Computed values

When a free-standing (001) film of 2 cation layers cut from α-PbO2-type (Pbcn) SnO2 (indexed on a 4.7 × 5.7 × 5.2 Å cell, bare) is calculated with HSE06 on r2SCAN+rVV10 geometries (remark: not checked against measurements), the bulk energy difference ΔE (parent crystal minus P42/mnm rutile) is 59.1 meV per cation.